DFT results

| crystal | space group | system | functional | result |
|---|---|---|---|---|
| Ni₂Cu₂Al | I4/mmm, #139 | - | DFT (r2SCAN) | density of states within about 0.2 eV of the Fermi energy 0.411 states/eV per atom |
| B2 VRu | Pm3̄m, #221 | -1.5% (110) biaxial strain | rev-vdW-DF2 | density of states within about 0.2 eV of the Fermi energy 1.630 states/eV per atom; Fermi-surface average of v_F 2.990 10⁵ m/s; elastic strain energy 7.292 meV/atom; mean in-plane stress σ_∥ (positive = tensile) -5.773 GPa |
| vanadium carbide | Cmcm, #63 | in the VB lattice | vdW-DF3-opt2 | density of states within about 0.2 eV of the Fermi energy 0.798 states/eV per atom; Fermi-surface average of v_F 3.608 10⁵ m/s |
| NbPt₃ | Pm3̄m, #221 | in the NbIr₃ lattice | hybrid DFT (HSE06) | density of states within about 0.2 eV of the Fermi energy 0.873 states/eV per atom; Fermi-surface average of v_F 4.515 10⁵ m/s |